{"formula": "4H-carborundum", "case": "Mo_i, 4H polytype, neutral", "xc": "PBEsol (partly with r²SCAN force constants) + T-matrix", "remark": "not checked against measurements; from a small supercell, whose images affect the defect strongly; the force constants are rough", "lowest resonant phonon-scattering frequency, sharp or broad, from the scattering phase shifts [THz]": 6.3}